AcCdPO (P4/nmm); DD-r2SCANH; calculated band gap: 2.16 eV